First-principles data

YNiAu (P2_1/c, #14), (001)-oriented surface, thickness t = 10.3 Å | HSE06 | workfunction 3.77 eV
half-Heusler ZrNiBi, (110)-oriented surface, thickness t = 6.6 Å | PBEsol | workfunction 4.02 eV
TiTaZnC (R3m), (11-20) surface, 9.2 Å film | LDA | workfunction 3.53 eV
ScNi2Al2 (P4/nmm), (100) surface, 5.7 Å film | PBEsol | workfunction 4.24 eV
Y2Al3Si2 (C2/m), (100) surface, 5.0 Å film | PBEsol (remark: doubtful) | workfunction 3.69 eV
Ba4LaO5 (I4, #79), (100)-oriented surface, thickness t = 17.1 Å | HSEsol | workfunction 2.40 eV
InSiS3, neutral vacancy on the In sublattice (V_In) in a sheet, periodic cell with 30 atoms | PBEsol (remark: doubtful) | workfunction 5.42 eV
LuCuAl (P-62m, #189), (10-10)-oriented surface, thickness t = 6.0 Å | r2SCAN+SOC | workfunction 3.40 eV